First-principles data

Formula & Space group & Functional & Remark & ω_max(Γ) [cm-1] \\
\hline
WReS3Se & P3m1 & r2SCAN+D3(BJ) & without LO-TO splitting & 435 \\